Simulation summary

Formula, Space group, System, Theory, Remark, Result
SrCd2As2, "P-3m1, trigonal", +2% uniaxial strain along [1-100], optB88-vdW, doubtful: the differences between the cells may be largely numerical noise or rounding, softest optical mode frequency at q = 0 (negative if unstable) 56.24 cm-1
HfSeTe, -, "two-dimensional (2D) nanosheet, +1.2% biaxial strain in its plane", PET-OMat-S (machine-learned potential), -, softest optical mode frequency at q = 0 (negative if unstable) 42.12 cm-1
Y6ScInN8, R-3m, -, SevenNet-0+D3(BJ) (machine-learned potential), -, softest optical mode frequency at q = 0 (negative if unstable) 50.14 cm-1
GaAlSb2, Cm, -, PET-MAD-S 1.6 (machine-learned potential), -, softest optical mode frequency at q = 0 (negative if unstable) 48.72 cm-1
NiW, "P4/mmm, tetragonal", -, GGA-PBEsol, -, softest optical mode frequency at q = 0 (negative if unstable) 174.4 cm-1
ScGaN2, "P3m1, trigonal", on the lattice of ScAlN2, GGA-PBE, -, softest optical mode frequency at q = 0 (negative if unstable) 142.5 cm-1; mean electronic dielectric constant ε_∞ 6.478; polarization-averaged long-wavelength refractive index 2.545; signed birefringence (n_ε − n_ω) -0.037
cubic perovskite LaAlO3, -, +0.75% biaxial strain in the (001) plane, LDA, -, softest optical mode frequency at q = 0 (negative if unstable) 152.0 cm-1
WSSe, -, "two-dimensional (2D) nanosheet, +2% uniaxial strain in its plane, at right angles to a shortest lattice vector", Stillinger-Weber (force field), -, softest optical mode frequency at q = 0 (negative if unstable) 125.3 cm-1
HoOs2Ge2, I4/mmm, -, MACE-MPA-0 (machine-learned potential), -, softest optical mode frequency at q = 0 (negative if unstable) 65.53 cm-1
Li7Mg, P-6m2, -, GGA-PBEsol, -, softest optical mode frequency at q = 0 (negative if unstable) 97.09 cm-1
PbTe, "P63/mmc, hexagonal", "-4.5% biaxial strain in the (0001) plane, other dimensions held", GGA-PBE, -, softest optical mode frequency at q = 0 (negative if unstable) 48.99 cm-1
InAlN2, "P3m1, trigonal", -, SevenNet-0 (machine-learned potential), -, softest optical mode frequency at q = 0 (negative if unstable) 66.74 cm-1
Pb4S2TeSe, "Pm, monoclinic", -, rVV10, -, softest optical mode frequency at q = 0 (negative if unstable) 21.56 cm-1
LiCuAl2, "Fm-3m, cubic", on the lattice of LiPdAl2, GGA-PBEsol, -, softest optical mode frequency at q = 0 (negative if unstable) 171.2 cm-1
Ca6SnBiN2, Fm-3m, -, PET-OMat-S (machine-learned potential), -, softest optical mode frequency at q = 0 (negative if unstable) 78.89 cm-1
YPbPS, "P4/mmm, tetragonal", +1.2% biaxial strain in the (001) plane, GGA-PBE, -, softest optical mode frequency at q = 0 (negative if unstable) 57.89 cm-1
RuPt, "R-3m, rhombohedral", "+1% biaxial strain in the (0001) plane, other dimensions held", r²SCAN, -, softest optical mode frequency at q = 0 (negative if unstable) 114.3 cm-1
Ti2Ag, I4/mmm, -, PET-MAD-S 1.6 (machine-learned potential), -, softest optical mode frequency at q = 0 (negative if unstable) 126.8 cm-1
tetragonal BaTiO3, -, -, LDA, -, softest optical mode frequency at q = 0 (negative if unstable) -95.69 cm-1
O3-type NaCoO2, -, -, PBE+U, -, softest optical mode frequency at q = 0 (negative if unstable) 204.8 cm-1
Ba2ZrNbO6, "P4/mmm, tetragonal", -, MACE-MPA-0 (machine-learned potential), -, softest optical mode frequency at q = 0 (negative if unstable) 74.11 cm-1
TlGaP2, "R3m, rhombohedral", on the lattice of TlInP2, PBE+D4, -, softest optical mode frequency at q = 0 (negative if unstable) 64.50 cm-1
Sr2HfRuO6, "P4/mmm, tetragonal", -, SevenNet-l3i5 (machine-learned potential), -, softest optical mode frequency at q = 0 (negative if unstable) 68.67 cm-1
Ba7CaPb8O24, "Pm-3m, cubic", -, SevenNet-l3i5+D3(BJ) (machine-learned potential), -, softest optical mode frequency at q = 0 (negative if unstable) -159.4 cm-1